Simulation summary

GaN, F_{i}–S_{N} pair / r²SCAN (remark: the host may rearrange around S_N–F_i(+2)) / metastable (+/2+) thermodynamic transition level above the valence band edge 0.18 eV
BaYAgSe3 (100) [P21/m], Ag termination above Se / r2SCAN+rVV10 / γ_surf 0.7 J m⁻²
BaPd2S4 (201) [P21/m], S (out of 3 S) termination above S, 2 S (out of 3 S) and BaPd, from the bulk band edges / HSE06 / ionisation energy 5.6 eV
monoclinic SiAs [C2/m] / r2SCAN+rVV10 / mean atomic volume 23 A^3/atom
zinc blende ZnO, point defect C_{O} / r2SCAN with HSE06 band edges / zero-phonon line (ZPL) for hole capture at q = 0 1.29 eV / structural relaxation energy after a defect of charge 0 captures a hole 0.48 eV / mean phonon energy Eph for capture of a hole by the 0 charge state 44 meV / Huang–Rhys factor (lower bound) for hole capture in the 0 charge state 10.9 / classical hole capture barrier (q = 0) 0.35 eV / emission peak energy for radiative hole capture in charge state 0 0.81 eV
Cu2HfTe3 (100) [C2/m], Cu termination above Te / r²SCAN / outward displacement of the outermost Cu atoms relative to the slab centre -0.39 Å
β-quartz-type AlPO4, neutral point defect V_{P}, P-rich / r²SCAN / energy of formation 14.2 eV
cubic Y2O3 [Ia-3], N_{O}–F_{O} pair / HSE06 / net magnetic moment of the defect with charge +3 1 μ_B / net magnetic moment of the defect with charge +1 1 μ_B / net magnetic moment of the defect with charge 0 0 μ_B / net magnetic moment of the defect with charge -2 0 μ_B
BaPd2SnBi (001) [P21/m], half a layer of Ba termination above Pd / r2SCAN+rVV10 / work function Φ 1.8 eV
GeS2 [P42/nmc], point defect Yb_{Ge} / r2SCAN+rVV10 with HSE06 band edges (remark: further charges may be stable) / zero-phonon line for electron capture in charge state 0 1.54 eV / lattice relaxation energy for electron capture by the 0 charge state 0.19 eV / mean phonon energy of the q → q − 1 electron-capture transition with q = 0 27 meV / S (Huang–Rhys, lower bound) for e⁻ capture at q = 0 7.2 / classical barrier for nonradiative electron capture in the 0 charge state 2.35 eV / photoluminescence peak energy for radiative recombination of a conduction-band electron with the defect in charge state 0 1.35 eV
AgCu2SbTe4 (112) [I-42m], AgCu2Sb termination above 2 Te / r2SCAN+rVV10 / work function Φ 4.4 eV
SrMn(SeO3)2 [P21/c], (010) surface, ending in O over half a plane of Se, O and SrO, from the bulk band edges / HSE06 / electron affinity 2.4 eV
C14H14MnN2O5S2 (001) [C2/c], H (out of CHS) termination above half a layer of H, CS (out of CHS), H, C, 2 C, O, CH, C, HO, C, N, H, H, MnO, H, H, N, C, HO, C, CH, O, 2 C, C, H and CHS / r2SCAN+rVV10 / on-site magnetic moment μ of the outermost Mn atoms 4.26 μ_B
WO3 [P21/c], point defect S_{O}, site 4e at 0.25 0.18 0.49 / HSE06 (remark: further charges may be stable) / (0/4+) thermodynamic transition level above the valence band edge 2.23 eV / (0/4+) thermodynamic transition level below the conduction band edge 0.85 eV
A15 V3Al, aluminum–vanadium anti-site defect pair, charge: 0 / r²SCAN / defect formation energy E_form of a closely spaced antisite pair 0.44 eV
MgGeSb2 [I-42d], O on Sb's site / r2SCAN+rVV10 with HSE06 band edges / photoluminescence linewidth at 300 K for recombination of a conduction-band electron with the defect in charge state 0 0.30 eV